Calculated properties

Crystal	Symmetry	Method	Remark	Energy of mixing from RbCdSbCl6 and RbCdSbBr6 in the P312 structure [meV/atom]
CdRbSbBr3Cl3	P1	rSCAN	doubtful: it includes the strain energy of another functional's geometry	-0.795